Calculated properties

the reaction CoCl2* + SiCl3* → CoCl* + SiCl4* on Si-terminated CoSi2(111) | rev-vdW-DF2 (remark: further bonds break past the saddle) | transition-state Co–Cl bond length for the bond being broken 3.56 Å | TS Cl···Si distance (bond formation) 2.67 Å | imaginary frequency of the transition state (magnitude, rigid slab) 117 1/cm | Bader charge on the adsorbate in the transition state (net) -1.66 e | ZPE correction to E_a,fwd -0.02 eV
the reaction CoCl* → Co* + Cl* on Al/Co-terminated CoAl(110) | rev-vdW-DF2 (remark: the program warned about an electronic state) | transition-state Co–Cl bond length for the bond being broken 2.59 Å | imaginary frequency of the transition state (magnitude, rigid slab) 76 1/cm | Bader charge on the adsorbate in the transition state (net) -1.01 e | ZPE correction to E_a,fwd -0.01 eV
reaction Co(tmeda)Cl2* + SiI3* → Co(tmeda)Cl* + SiClI3* on Co/Si-terminated CoSi(100), tmeda: tetramethylethylenediamine | rev-vdW-DF2 (remark: close to its periodic image, so may depend on the cell's size; the barrier may be too low, as DFT didn't follow the whole path; the barrier may be far too high, as the path may not begin at the reactant's lowest pose) | transition-state Co–Cl bond length for the bond being broken 2.90 Å | TS Cl···Si distance (bond formation) 3.00 Å | imaginary frequency of the transition state (magnitude, rigid slab) 46 1/cm | Bader charge on the adsorbate in the transition state (net) -0.55 e | ZPE correction to E_a,fwd -0.02 eV
the reaction CoCl2* + Si(CH3)3* → CoCl* + SiCl(CH3)3* on Co(0001) | rev-vdW-DF2 (remark: the saddle is only one stage's, and another may be higher; DFT didn't follow the whole path) | transition-state Co–Cl bond length for the bond being broken 2.22 Å | TS Cl···Si distance (bond formation) 2.67 Å | imaginary frequency of the transition state (magnitude, rigid slab) 129 1/cm | Bader charge on the adsorbate in the transition state (net) -0.29 e | ZPE correction to E_a,fwd 0.00 eV